Simulation summary

| formula | symmetry | system | method | remark | result |
|---|---|---|---|---|---|
| Cl substituting for Si at the Σ9 (221)[1-10] symmetric tilt grain boundary in fluorite CoSi2 | - | areal solute density 2.36 atoms/nm² | LAK + Landauer transport | the same calculation in r2SCAN missed its lab check on pure metals' clean boundaries; may not be converged | ΔRA relative to the clean boundary -0.080 fΩ m²; AR 1.98 fΩ m²; ⟨R⟩, average electron reflection probability 61.4 %; G/A (Landauer) 0.3110 ×10¹⁵ S/m² |
| H at the Σ3 (112)[1-10] symmetric tilt grain boundary (coherent twin) in bcc Mo | - | interstitial, 8.22 solute atoms per nm² | PBEsol + Landauer transport | the same calculation in r2SCAN missed its lab check on pure metals' clean boundaries; the functionals differ widely on the added resistance | ΔRA relative to the clean boundary 0.014 fΩ m²; AR 0.656 fΩ m²; ⟨R⟩, average electron reflection probability 44.8 %; G/A (Landauer) 0.6838 ×10¹⁵ S/m² |
| gas-phase reaction WF6 + Si(OH)(OSiH3)3 → W(OSi(OSiH3)3)F5 + HF | - | second reactant: a molecular model of a lone silanol; surface modeled: silica | transition-state theory with Eckart tunneling on ωB97M-V//ωB97X-D3(BJ) | not checked against measurements | log10 of the bimolecular rate constant in cm³/(molecule·s) at 100 °C (high-pressure limit) -23.7; log10 of the bimolecular rate constant in cm³/(molecule·s) at 200 °C (high-pressure limit) -22.1; log10 of the bimolecular rate constant in cm³/(molecule·s) at 300 °C (high-pressure limit) -21.1; log10 of the bimolecular rate constant in cm³/(molecule·s) at 400 °C (high-pressure limit) -20.4 |
| formation of SiBr3SiBrCl2 from SiBr4 and SiCl2 via gas-phase insertion | - | - | PW6B95-D3(BJ)//ωB97X-D3(BJ) | the same calculation in ωB97M-V missed its lab check on activation energies | activation enthalpy ΔH‡ at 298 K for the singlet pathway from isolated reactants 28.1 kJ mol⁻¹ |
| unsupported 8-cation-layer (101) slab cleaved from ferroelectric o-Hf0.5Zr0.5O2 (Pca21) | - | polar axis c, Hf and Zr in alternate planes, at -3% biaxial strain, with 1 × (OH⁻ added on the positive face and H⁺ added on the negative face) per 35 Å² cell | r2SCAN+rVV10 | not checked against measurements | mean cation–anion bond length in cation layer 7 (numbered from the positively polarized face) 2.109 Å; mean cation–anion bond length in cation layer 8 (numbered from the positively polarized face) 2.061 Å |
| the gas-phase dissociative ionization e⁻ + GeMeF3 → GeMeF2 + F⁺ + 2 e⁻ | - | - | CCSD(T)//ωB97X-D3(BJ) | not checked against measurements | thermochemical onset at 0 K 22.98 eV |
| amorphous mixed oxide of indium, gallium and zinc in the atomic proportions 2:1:2 | - | O atom (bonded to 2 In and 1 Zn; 3.01 Å from the defect) at an O vacancy holding one H (charge +1; as H on metal; the missing O was bonded to 3 In and 1 Zn; nearest metals Zn at 1.8 Å, In at 2.2 Å, In at 2.4 Å, In at 2.6 Å and In at 3.2 Å) | r²SCAN | such values missed their lab check; a learned potential made the glass | ¹⁷O quadrupole coupling constant (C_Q) 4.15 MHz; electric-field-gradient (EFG) asymmetry η 0.88 |
| polar o-ZrO2 with 6.25% of the cations replaced by Sc and 1.56% of the O sites left vacant as compensation | - | (111)-oriented film at -3% epitaxial strain, biaxial, one Zr30Sc2O63 special quasirandom structure, uniform switching through the t-phase | HSE06 on r2SCAN+rVV10 geometries | not checked against measurements; the path passes a structure below both polar states | polarization reversal barrier 11.2 meV per formula unit |
| adsorbed CHCHCH on Al/Ni-terminated NiAl(110) | - | - | RPBE//rev-vdW-DF2 | the same calculation in rev-vdW-DF2 missed its lab check | formation energy ΔEf with respect to gaseous CH4 and H2 4.88 eV |
| bare TiN(100) | - | reaction [C4H7O]* + Hf(NMe2)4 → NMe2* + [C4H7O]Hf(NMe2)3* (Hf(NMe2)4 = tetrakis(dimethylamido)hafnium) at a full inhibitor layer of butanal (bound by butanal → C4H7O* + ½ H2; 5.6 per nm²), less one molecule per cell,, 1.78 nm² cell | rev-vdW-DF2//r2SCAN+rVV10 | not checked against measurements; an unconfirmed saddle | energy of the transition state with respect to the separated reactants 1.32 eV; activation barrier relative to the adsorbed state 1.98 eV |
| bixbyite In2O3 | Ia-3 | Pd on In's site, in its lowest form at each charge | HSE06 | not checked against measurements | (1+/0) donor level above the valence band 2.28 eV; pressure coefficient of the (+1/0) charge transition level with respect to the valence band edge 19 meV/GPa; pressure coefficient of the (+1/0) transition level relative to the conduction band, as depth below the CBM 18 meV/GPa |
| TiN(001)/a-HfO2/TiN(001) stack | - | Ti atom (bonded to 5 N at 2.03 to 2.14 Å; 2.1 Å from the defect's centre; in the electrode's outer plane) at an O vacancy (2.0 Å into the amorphous HfO2 from the electrode's outer plane) in a stack | LAK ΔSCF on r2SCAN geometries | atoms' shifts narrowly missed their lab check; one small model of the interface; the stack has a lower, rebuilt form | ΔEB(Ti 2p) relative to the same atom in the defect-free system -0.46 eV |